Simulation summary

- hydrogen interstitial defect in amorphous In-Ga-Zn oxide of metal composition In:Ga:Zn = 2:2:1, mean over samples: r²SCAN + transition-state theory (remark: a learned potential made the glass; the activation energy is too high, to judge by measurements) log10 of the defect's diffusivity in cm²/s (charge +1, at 100 °C) -17.0, log10 of the defect's diffusivity in cm²/s (charge +1, at 200 °C) -13.8, log10 of the defect's diffusivity in cm²/s (charge +1, at 300 °C) -11.7, log10 of the defect's diffusivity in cm²/s (charge +1, at 400 °C) -10.2
- interstitial H in amorphous In-Zn oxide (In:Zn = 2:1), 168-atom sample no. 5: DD-PBE0 + transition-state theory with r²SCAN prefactors (remark: a learned potential made the glass; the activation energy is too high, to judge by measurements) log10 of the defect's diffusivity in cm²/s (charge +1, at 100 °C) -18.8, log10 of the defect's diffusivity in cm²/s (charge +1, at 200 °C) -15.0, log10 of the defect's diffusivity in cm²/s (charge +1, at 300 °C) -12.6
- hydrogen interstitial defect in amorphous In-W-Zn oxide of metal composition In:W:Zn = 3:1:2, 155-atom sample no. 1: r²SCAN + transition-state theory (remark: a learned potential made the glass; the activation energy is too high, to judge by measurements on In-Ga-Zn oxides) log10 of the defect's diffusivity in cm²/s (at 100 °C, Fermi level at the conduction band minimum, with trapping at charge -1) -15.8, log10 of the defect's diffusivity in cm²/s (at 200 °C, Fermi level at the conduction band minimum, with trapping at charge -1) -12.9, log10 of the defect's diffusivity in cm²/s (at 300 °C, Fermi level at the conduction band minimum, with trapping at charge -1) -11.0, log10 of the defect's diffusivity in cm²/s (at 400 °C, Fermi level at the conduction band minimum, with trapping at charge -1) -9.7
- hydrogen interstitial defect in amorphous In-Si-Zn oxide of metal composition In:Si:Zn = 3:1:2, 145-atom sample no. 2: HSE06 + transition-state theory with r²SCAN prefactors (remark: a learned potential made the glass; the activation energy is too high, to judge by measurements on In-Ga-Zn oxides) log10 of the defect's diffusivity in cm²/s (charge +1, at 100 °C) -19.1, log10 of the defect's diffusivity in cm²/s (charge +1, at 200 °C) -15.4, log10 of the defect's diffusivity in cm²/s (charge +1, at 300 °C) -13.0, log10 of the defect's diffusivity in cm²/s (charge +1, at 400 °C) -11.3
- V_O in amorphous In-Zn-O (In:Zn = 5:1 at. ratio), 174-atom sample no. 2: HISS + transition-state theory with r²SCAN prefactors (remark: a learned potential made the glass; not checked against measurements) log10 of the defect's diffusivity in cm²/s (charge +2, at 100 °C) -15.6, log10 of the defect's diffusivity in cm²/s (charge +2, at 200 °C) -12.4, log10 of the defect's diffusivity in cm²/s (charge +2, at 300 °C) -10.4
- interstitial H in amorphous In-Ga oxide (In:Ga = 1:2), 180-atom sample no. 1: HSE06 + transition-state theory with r²SCAN prefactors (remark: a learned potential made the glass; the activation energy is too high, to judge by measurements) log10 of the defect's diffusivity in cm²/s (at 100 °C, Fermi level at the conduction band minimum, with trapping at charge -1) -19.1, log10 of the defect's diffusivity in cm²/s (at 200 °C, Fermi level at the conduction band minimum, with trapping at charge -1) -15.5, log10 of the defect's diffusivity in cm²/s (at 300 °C, Fermi level at the conduction band minimum, with trapping at charge -1) -13.1, log10 of the defect's diffusivity in cm²/s (at 400 °C, Fermi level at the conduction band minimum, with trapping at charge -1) -11.4